Computed values

Crystal  System  Functional  Zr(central)–O(leaving) Wiberg index  Charge of the central Zr in Knizia's intrinsic atomic orbital scheme [e]  IAO charge on the leaving O [e]  Zr-O Wiberg bond order (forming bond)
first saddle point for aqueous H2O2 cleaving the Zr-O bond of Zr(OH)2F-OZr(OH)3 (cluster model for ZrO2), with the O-O bond of H2O2 unbroken  3 further explicit waters, etchant at 1 mol/L, a path on which the metal first binds the new group; at this point: Zr-O forms  ωB97M-V/SMD//B3LYP-D4  0.89  1.79  -0.82  0.07